First-principles data

When BiF3 (phase not stated) is measured, the formation enthalpy is -887 kJ/mol (298 K). When BiF3 (P-3c1) is calculated with LDA (remark: doubtful: it includes the strain energy of another functional's geometry), the E_f is -2.5 eV/atom.
We ran PBEsol on Fe2MnGeN (I4/mcm) (remark: not the ground state; doubtful) and found that its E_f is -0.3 eV/atom.
When CaCu8As4 (I4/m) is calculated with optPBE-vdW (remark: doubtful: it includes the strain energy of another functional's geometry), the E_f is -0.1 eV/atom.
We ran PET-MAD-S 1.6 (machine-learned potential) on Rh2CuAl8 (C2/m) and found that its E_f is -0.5 eV/atom.
When ordered InSe0.75S0.25 (Pm) is calculated with r2SCAN+rVV10 (remark: doubtful: it includes the strain energy of another functional's geometry), the E_f is -0.7 eV/atom.
We ran OFR2 on Hf2VC3 (I4/mmm) (remark: doubtful: it includes the strain energy of another functional's geometry) and found that its E_f is -0.8 eV/atom.
We ran PBEsol on Sc5GeSe2S3 (C2/m) and found that its E_f is -1.7 eV/atom.
We ran PBEsol on ordered ZnS0.25Se0.75 (Cm) and found that its E_f is -0.7 eV/atom.
We ran r2SCAN on MgYCo4 (F-43m) and found that its E_f is -0.1 eV/atom.
In experiments on Ni3S2 (R32), the formation enthalpy is -216.3 kJ/mol (heazlewoodite, 298.15 K). When rhombohedral Ni3S2 is calculated with PET-OMat-S (machine-learned potential), the E_f is -0.4 eV/atom.
When a freestanding sheet of SnZrO3 (R-3) (1 layer) is calculated with rVV10, the E_f is -2.6 eV/atom.
When LiAuH2 (R-3m) is calculated with rSCAN (remark: doubtful: it includes the strain energy of another functional's geometry), the E_f is -0.3 eV/atom.
When La4Pt4MgIn (P4/m) is calculated with HSE06 (remark: doubtful: it includes the strain energy of another functional's geometry), the E_f is -1.1 eV/atom.
When Mg3PdGa (Pmmn) is calculated with PET-MAD-S 1.6 (machine-learned potential), the E_f is -0.4 eV/atom.
When Zr5C2N3 (I4/mmm) is calculated with PBEsol, the E_f is -1.6 eV/atom.
When ZrAuCu (P-6m2) is calculated with r2SCAN, the E_f is -0.4 eV/atom.